HfZrO<sub>4</sub> (hafnium zirconate) in Pc, No. 7, C<sub>O</sub>, at an O site coordinated by 2 Hf and 2 Zr (mean distance 2.19 Å), magnetic moment 1 μB in charge state -1 and 0 μB in charge state -2 | DFT (r2SCAN) (remark: one charge is never the lowest (negative U)) | mass-weighted displacement ΔQ between the charge states (-1/-2) 2.57 amu^½ Å | largest displacement of an atom between the charge states (-1/-2) 0.10 Å
monoclinic ZrO2 in P21/c, Ca on Zr's site next to a vacancy of O, charge -1, spin 1/2, on the O site with 3 Zr at a mean 2.09 Å, about C1 symmetry, nucleus: Ca with 6 O at 2.19 to 2.36 Å, part of the defect, 4.06 Å from the atom with the most spin | r²SCAN on HSE06 geometries (remark: the isotropic part lacks core polarization) | isotropic ⁴³Ca hyperfine coupling a -16.0 MHz | axial ⁴³Ca hyperfine coupling b (A∥ = a + 2b) -1.96 MHz
gaseous GeF4(NH3), name: amminetetrafluorogermanium | binary-encounter-Bethe (BEB) theory on G0W0 levels//ωB97X-D3(BJ) (remark: not checked against measurements) | total electron-impact ionization cross section at 15 eV 0.0965 Å² | total electron-impact ionization cross section at 20 eV 1.57 Å² | total electron-impact ionization cross section at 30 eV 4.79 Å² | total electron-impact ionization cross section at 50 eV 8.25 Å² | total electron-impact ionization cross section at 70 eV 9.64 Å² | total electron-impact ionization cross section at 100 eV 10.2 Å²
CH<sub>2</sub>C(C)CH<sub>2</sub>–H bond-breaking step CH<sub>3</sub>C(C)CH<sub>2</sub>* → CH<sub>2</sub>C(C)CH<sub>2</sub>* + H* on Al-terminated D023-ZrAl<sub>3</sub>(110) | optB88-vdW//rev-vdW-DF2 (remark: not checked against measurements) | reaction energy (each species adsorbed separately) -0.01 eV